Calculations on Si₄GeSn₃ (Cm) (uniaxially strained by -3% along [100], zero transverse strain) with r2SCAN (remark: without LO-TO splitting) yield a top zone-centre optical mode of 439 cm⁻¹.

With PET-OMAD-S (machine-learned potential), we obtain for Ga₇P₂As₅ (R3m) (remark: without LO-TO splitting) a top zone-centre optical mode of 356 cm⁻¹.

Calculations on Cs₂KMoI₆ (Fm3̄m) with MACE-MPA-0 (machine-learned potential) (remark: without LO-TO splitting) yield a top zone-centre optical mode of 178 cm⁻¹.

With HISS, we obtain for MgScZnNi (F4̄3m) (remark: without LO-TO splitting) a top zone-centre optical mode of 279 cm⁻¹.